orthorhombic C5H5NO3 (Pnma, no. 62) / r2SCAN+D3(BJ) / maximum distance from C to its first-shell neighbors 1.471 Å
orthorhombic ZrV2C (Cmcm, no. 63) / r2SCAN / maximum distance from C to its first-shell neighbors 2.617 Å
monoclinic C4HN5 (P2_1/c, no. 14), at 6 GPa / r2SCAN+D3(BJ) / maximum distance from C to its first-shell neighbors 1.408 Å / volume change -19.14 %
C24H16S2 (P21/c), at 1.5 GPa / HSE06+D3 / maximum distance from C to its first-shell neighbors 1.492 Å / volume change -9.220 %
monoclinic C2H6Br2SSe (P2_1/c, no. 14), at 1.5 GPa / r2SCAN+D3(BJ) / maximum distance from C to its first-shell neighbors 1.090 Å / volume change -9.183 %
C6Br6 (P21/c), -0.75% biaxial strain in the (100) plane / HSE06+D3 / maximum distance from C to its first-shell neighbors 1.397 Å / perpendicular strain ε⊥ along the (100) normal 0.434 %
CF2OS (P21/c), -0.75% biaxial strain in the (010) plane / HSE06+D3 / maximum distance from C to its first-shell neighbors 1.188 Å
triclinic C6H6N2O2Te (P-1, no. 2), at 0.5 GPa / r2SCAN+D3(BJ) / maximum distance from C to its first-shell neighbors 1.463 Å / volume change -3.882 %